Computed values

indium gallium oxide (amorphous, 1 In per 2 Ga), O atom (neighbours Ga at 1.83 Å (which has 4 O), In at 2.06 Å (5 O), In at 2.15 Å (5 O)), pristine, quenched model 5, 1 eV broadening, energies calibrated against the measured ZnO peak by r2SCAN with a full core hole (remark: not checked against measurements; a learned potential made the glass) -> O K-edge XANES peak height (absolute cross section, peak 1 of 4) 1.21 Mb, σ_abs at O K-edge peak 2 of 4 0.88 Mb, σ_abs at the 3rd of 4 O K-edge peaks 0.60 Mb, O K-edge NEXAFS peak height (absolute cross section, 4th of 4 peaks) 0.42 Mb
indium gallium oxide (amorphous, 1 In per 5 Ga), O atom (neighbours Ga at 1.88 Å (which has 4 O), Ga at 1.98 Å (6 O), Ga at 2.00 Å (5 O), Ga at 2.30 Å (5 O)), pristine, quenched model 1, 1 eV broadening, energies calibrated against the measured ZnO peak by LAK with a full core hole on r2SCAN geometries (remark: not checked against measurements; a learned potential made the glass) -> O K-edge XANES peak height (absolute cross section, peak 1 of 3) 1.51 Mb, σ_abs at O K-edge peak 2 of 3 0.91 Mb, σ_abs at the 3rd of 3 O K-edge peaks 0.62 Mb
InGaZnO4 quenched into the amorphous state at 270 K ps⁻¹, O atom (neighbours Ga at 1.80 Å (which has 4 O), Zn at 1.93 Å (4 O), In at 2.25 Å (6 O)), pristine, quenched model 4, 1 eV broadening, energies calibrated against the measured ZnO peak by r2SCAN with a full core hole (remark: not checked against measurements; a learned potential made the glass) -> O K-edge XANES peak height (absolute cross section, peak 1 of 3) 0.91 Mb, σ_abs at O K-edge peak 2 of 3 0.81 Mb, σ_abs at the 3rd of 3 O K-edge peaks 0.44 Mb
gallium zinc oxide (amorphous, 5 Ga per 1 Zn), O atom (of a hydroxyl; neighbours Ga at 1.89 Å (which has 5 O), Ga at 1.90 Å (5 O); H at 1.004 Å; 1.0 Å from the defect) at interstitial H (charge +1; as a hydroxyl; nearest metals Zn at 2.4 Å, Ga at 2.6 Å, Ga at 2.6 Å, Zn at 2.8 Å and Zn at 2.8 Å), 1 eV broadening applied, energy calibrant: measured ZnO peak by r2SCAN with half a core hole (remark: not checked against measurements; a learned potential made the glass) -> O K-edge XANES peak height (absolute cross section, peak 1 of 3) 0.79 Mb, σ_abs at O K-edge peak 2 of 3 1.36 Mb, σ_abs at the 3rd of 3 O K-edge peaks 1.17 Mb
amorphous 3:2:1 indium-gallium-zinc oxide, O atom (neighbours Ga at 1.80 Å (which has 4 O), Ga at 1.88 Å (5 O), Ga at 1.96 Å (6 O)), pristine, quenched model 2, 1 eV broadening, energies calibrated against the measured ZnO peak by r2SCAN with a full core hole (remark: not checked against measurements; a learned potential made the glass) -> O K-edge XANES peak height (absolute cross section, peak 1 of 3) 1.14 Mb, σ_abs at O K-edge peak 2 of 3 1.08 Mb, σ_abs at the 3rd of 3 O K-edge peaks 0.59 Mb
amorphous In-Ga-Zn oxide (In:Ga:Zn = 2:1:3), O atom (neighbours Zn at 1.85 Å (which has 3 O), Zn at 1.93 Å (4 O), In at 2.07 Å (5 O); 3.37 Å from the defect) at an O vacancy (charge +2; the missing O was bonded to 1 Ga and 3 Zn; nearest metals Zn at 2.3 Å, Zn at 2.4 Å, Zn at 2.6 Å, Ga at 3.0 Å and Zn at 3.4 Å), 1 eV broadening, energy scale calibrated to ZnO's measured peak by r2SCAN with a full core hole (remark: not checked against measurements; a learned potential made the glass) -> O K-edge XANES peak height (absolute cross section, peak 1 of 4) 0.96 Mb, σ_abs at O K-edge peak 2 of 4 0.92 Mb, σ_abs at the 3rd of 4 O K-edge peaks 0.75 Mb, O K-edge NEXAFS peak height (absolute cross section, 4th of 4 peaks) 0.52 Mb
amorphous Ga-Zn oxide (Ga:Zn = 1:5), O atom (neighbours Zn at 1.89 Å (which has 4 O), Zn at 1.96 Å (4 O), Zn at 1.99 Å (4 O), Zn at 2.00 Å (4 O)), defect-free, quenched sample 1, 1 eV broadening, energy scale calibrated to ZnO's measured peak by r2SCAN with half a core hole (remark: not checked against measurements; a learned potential made the glass) -> O K-edge XANES peak height (absolute cross section, peak 1 of 2) 1.34 Mb, σ_abs at O K-edge peak 2 of 2 0.58 Mb
amorphous 1:4:1 indium-gallium-zinc oxide, mean spectrum of 8 random O atoms, pristine, quenched model 1, 1 eV broadening, energies calibrated against the measured ZnO peak by r2SCAN with a full core hole (remark: not checked against measurements; a learned potential made the glass) -> height of the only peak in the O K-edge absorption cross-section 1.14 Mb
amorphous form of Ga2O3, O atom (neighbours Ga at 1.77 Å (which has 4 O), Ga at 1.78 Å (4 O); 1.89 Å from the defect) at an O vacancy (charge +2; the missing O was bonded to 3 Ga; nearest metals Ga at 2.4 Å, Ga at 2.7 Å, Ga at 2.8 Å, Ga at 3.0 Å and Ga at 3.0 Å), 1 eV broadening applied, energy calibrant: measured ZnO peak by r2SCAN with a full core hole (remark: not checked against measurements; a learned potential made the glass) -> O K-edge XANES peak height (absolute cross section, peak 1 of 4) 1.08 Mb, σ_abs at O K-edge peak 2 of 4 0.74 Mb, σ_abs at the 3rd of 4 O K-edge peaks 0.58 Mb, O K-edge NEXAFS peak height (absolute cross section, 4th of 4 peaks) 0.43 Mb
indium gallium oxide (amorphous, 2 In per 1 Ga), O atom (neighbours Ga at 1.87 Å (which has 4 O), Ga at 1.91 Å (4 O), In at 2.33 Å (6 O), In at 2.37 Å (7 O); 3.96 Å from the defect) at an O vacancy (charge 0; the missing O was bonded to 3 In and 1 Ga; nearest metals In at 2.0 Å, In at 2.1 Å, In at 2.1 Å, Ga at 2.3 Å and Ga at 4.0 Å), 1 eV broadening applied, energy calibrant: measured ZnO peak by r2SCAN with half a core hole (remark: not checked against measurements; a learned potential made the glass; it may ionize in a larger cell) -> O K-edge XANES peak height (absolute cross section, peak 1 of 4) 1.08 Mb, σ_abs at O K-edge peak 2 of 4 1.17 Mb, σ_abs at the 3rd of 4 O K-edge peaks 0.67 Mb, O K-edge NEXAFS peak height (absolute cross section, 4th of 4 peaks) 0.53 Mb
indium zinc oxide (amorphous, 1 In per 2 Zn), O atom (neighbours Zn at 1.95 Å (which has 4 O), Zn at 1.97 Å (4 O), In at 2.17 Å (5 O), In at 2.48 Å (6 O)), pristine, quenched model 6, 1 eV broadening, energies calibrated against the measured ZnO peak by LAK with a full core hole on r2SCAN geometries (remark: not checked against measurements; a learned potential made the glass) -> O K-edge XANES peak height (absolute cross section, peak 1 of 2) 0.82 Mb, σ_abs at O K-edge peak 2 of 2 0.76 Mb
indium gallium oxide (amorphous, 1 In per 1 Ga), O atom (neighbours Ga at 1.99 Å (which has 5 O), In at 2.15 Å (5 O), In at 2.18 Å (6 O), In at 2.45 Å (5 O); 2.8 Å from the defect) at an O vacancy (charge +2; the missing O was bonded to 3 In; nearest metals In at 2.7 Å, In at 2.7 Å, Ga at 2.8 Å, In at 2.9 Å and In at 3.2 Å), 1 eV broadening applied, energy calibrant: measured ZnO peak by LAK with a full core hole on r2SCAN geometries (remark: not checked against measurements; a learned potential made the glass) -> O K-edge XANES peak height (absolute cross section, peak 1 of 3) 1.09 Mb, σ_abs at O K-edge peak 2 of 3 0.60 Mb, σ_abs at the 3rd of 3 O K-edge peaks 0.54 Mb